DFT results

formula  case  theory  remark  adatom-site segregation energy from layer 6, negative if favorable [eV]  segregation energy from layer 6 to an outermost-layer site under an adatom, negative if favored [eV]  ΔE_seg(6→1, 3-fold site), negative = favourable [eV]  segregation energy from the sixth atomic layer to the second atomic layer, negative if favourable [eV]  subsurface segregation energy from layer 6 to layer 3, negative if favored [eV]
clean Ge(111)-(2×2) adatom reconstruction  neutral In atom on Ge's site, 1.66 nm² cell  RPBE//r²SCAN+rVV10  r2SCAN+rVV10 missed its lab check; may include the trapping of the dopant's carrier  -1.01  -0.46  0.29  0.05  -0.15
clean Ge(111)-2×2 with adatoms  neutral Sn atom on Ge's site, 1.66 nm² cell  RPBE//r²SCAN+rVV10  r2SCAN+rVV10 missed its lab check  -0.68  -0.29  -0.28  -0.26  -0.10